DFT (PBEsol) gives In2GaAlN4 (P3m1) (ordered, space group P3m1, 10% unlike pairs) an energy measured from that of the P3m1 ordering with an unlike-pair fraction of 40% of 2.220 meV/atom.

LDA+U predicts that Mg2CdZnO4 (P3m1) (ordered, space group P3m1, 20% unlike pairs) (remark: doubtful: it includes the strain energy of another functional's geometry) has an energy measured from that of the P3m1 ordering with an unlike-pair fraction of 40% of 4.180 meV/atom.